First-principles data

When the (110) surface of BeCsCl3 (space group C2/m) (7.0 Å slab) is calculated with TASK, the ionization potential is 6.88 eV.
When the (11-20) surface of CoLiNa2H6 (space group P-3m1) (10.0 Å slab) is calculated with r2SCAN, the ionization potential is 4.48 eV.